Calculated properties

HSE06 on r²SCAN geometries predicts that a Zn atom (bonded to 4 O; 3.92 Å from the defect) at an O vacancy (charge 0; the missing O was bonded to 2 In, 1 Ga and 1 Zn; nearest metals Zn at 1.4 Å, In at 1.8 Å, In at 2.3 Å, Ga at 2.7 Å and Ga at 3.8 Å) in amorphous In-Ga-Zn-O (In:Ga:Zn = 2:3:1) (remark: such values missed their lab check; a learned potential made the glass) has a nuclear quadrupole coupling constant C_Q of ⁶⁷Zn of 15.5 MHz.
RPBE predicts that interstitial Ar in Co (Fm-3m) (ferromagnetic, another low site, Ar takes a site of Co and pushes that atom out, Ar next to 13 Co, host Co displaced off the lattice sites, 0.08 Å from the nearest ideal Co site) has a partial charge on argon from Bader analysis of -0.18 e, an Ar Bader volume of 14.2 Å^3, a local magnetic moment on Ar of 0.04 μ_B and a total magnetic moment difference M_defect − M_perfect of -1.5 μ_B.
ωB97M-V/SMD//B3LYP-D4 gives the aqueous InF2(H2O)-OIn(OH)2(H2O) + OH⁻ reaction (In–O cleavage, In2O3 cluster model) (3 further explicit waters, etchant at 1 mol/L, hydrolysis) (remark: this method missed its lab check; the change with temperature is unreliable; the metal has fewer neighbors than in many solids, so may react far more easily than its film; the metal may hold too few waters; ωB97M-V's barriers on metals are below measured ones; forms with a further bridge, which can be much lower, were left out) a Gibbs energy of activation at 80 °C taken as the largest increase from the reactants or any preceding minimum of 32.1 kJ/mol and a base-10 logarithm of the per-bond Eyring rate in s⁻¹ at 80 °C and an etchant concentration of 1 mol L⁻¹ of 8.1.
rev-vdW-DF2 gives an ordered monolayer of the amine C6H7N (R-NH2 → RNH2*, R = phenyl) on bare rutile TiO2(110) (2.61 molecules per nm², 1 per cell) (remark: not checked against measurements; sensitive to the slab's thickness) an energy change per molecule on reaction of the gas with the uncoated surface (negative if energy is released) of -1.58 eV and an areal reaction energy ΔE/A (uncoated surface and gas as reference, ΔE < 0 favorable) of -4.1 eV/nm².
r²SCAN-D4/SMD//B3LYP-D4 gives the cleavage of the In–N bond by aqueous F⁻ in the InF2(H2O)-NHIn(OH)2(H2O) cluster model of InN (3 further explicit waters, etchant at 1 mol/L, a path on which the metal first binds the new group) (remark: this method missed its lab check; the metal has fewer neighbors than in many solids, so may react far more easily than its film; the metal may hold too few waters; ωB97M-V's barriers on metals are below measured ones; forms with a further bridge, which can be much lower, were left out) a Gibbs energy of activation at 25 °C taken as the largest increase from the reactants or any preceding minimum of 74.3 kJ/mol and a base-10 logarithm of the per-bond Eyring rate in s⁻¹ at 25 °C and an etchant concentration of 1 mol L⁻¹ of -0.2.
r²SCAN+rVV10 gives the band of the bend of CH bonded to two C and Ru (mixed with the C-C stretch of CH bonded to two C and Ru; the highest in wavenumber of 5 such; one mode per cell) at the reacting site after the step Ru(EtCp)2 → C14H17Ru* + H* (Ru(EtCp)2 dissociates at a C-H bond of an ethyl's CH3) on bare Ir(111) surface (1.0 nm² cell) (remark: not checked against measurements; the product may have lower forms) an integrated IR absorption intensity per cell, polarised along the surface normal of 0.0 km/mol.
DFT (r2SCAN) predicts that an O atom (bonded to 3 Ga and 1 Zn; 3.96 Å from the defect) at interstitial H (charge -1; as a hydroxyl; nearest metals Zn at 2.3 Å, Ga at 2.3 Å, Ga at 2.4 Å, Ga at 2.7 Å and Ga at 3.0 Å) in Ga-Zn-O in the amorphous phase (Ga:Zn at. ratio 5:1) (remark: such values missed their lab check; a learned potential made the glass; metals trap two of the electrons; includes a lasting rearrangement of the glass) has a ¹⁷O quadrupolar coupling constant C_Q of 2.86 MHz and an asymmetry ηQ of the quadrupole coupling tensor of 0.56.
HSE06 on r²SCAN+rVV10 geometries gives (Be, Ti)-codoped w-AlN with Be on 8.33% and Ti on 8.33% of cation sites (stress-free, one quasi-random Al40Be4Ti4N48 cell, lowest unconstrained path found for polarization reversal in 48 formula units) (remark: not checked against measurements) a polarization reversal barrier of 71.8 meV per formula unit.
DFT (r2SCAN) gives stannic oxide (SnO2) (P42/mnm) (rutile-type structure) a Bader charge of O on the site beside 3 Sn of -1.30 e and a Bader charge of Sn on the site beside 6 O of 2.60 e.
transition-state theory on HSE06-D3(BJ)//r²SCAN+rVV10 predicts that the reaction O-AlMe(OiPr)* + H2O2 → O-Al(OMe)(OiPr)* + H2O (oxidant's insertion; following O-H* + AlMe2(OiPr) → O-AlMe(OiPr)* + CH4; the grafted Al is bonded to one O and one OH of the surface) on α-cristobalite SiO2(101) with 4.9 single silanols per nm² (1.63 nm² cell) (remark: not checked against measurements) has a common logarithm of the rate coefficient in s⁻¹ for reaction from the adsorbed state at T = 300 °C of 0.7 and a common logarithm of the rate coefficient in s⁻¹ for reaction from the adsorbed state at T = 400 °C of 2.8.
PBEsol ΔSCF on r²SCAN+rVV10 geometries gives an F atom (bonded to Si of the surface; one of 2 alike) of reacted CHF3 (split into CHF (on N) and 2 × F (on Si)) on clean β-Si3N4(0001) slab (coverage 0.67 per nm²) (remark: not checked against measurements; the surface is metastable, as it has a lower form; other products may be lower) a F 1s BE shift (reference: F attached to C in CHF3 vapor) of -3.18 eV.
DFT (r2SCAN) predicts that an excess Li atom in non-crystalline Ti42Si8N50 (relaxed from the largest voids, mean over sites) (remark: a learned potential made the glass) has a q_Bader(Li) at the lowest-barrier saddle point of 0.85 e, a Bader atomic volume of Li at the saddle point of the lowest-barrier jump of 3.1 Å^3, a local moment on the Li atom at the top of the lowest migration barrier of 0 μ_B and a first-neighbor distance of Li at the saddle of the hop with the lowest activation energy of 1.87 Å.